Calculated properties

amorphous InGaZnO<sub>4</sub>, Zn atom (bonded to 3 O; to 4 O without the defect; 2.65 Å from the defect) at an O vacancy (charge 0; the missing O was bonded to 1 In, 1 Ga and 1 Zn; nearest metals In at 1.6 Å, Ga at 1.6 Å, Zn at 2.7 Å, Zn at 3.1 Å and Ga at 3.4 Å) by LAK on r2SCAN geometries (remark: such values missed their lab check; a learned potential made the glass) -> quadrupole coupling C_Q of ⁶⁷Zn 42.6 MHz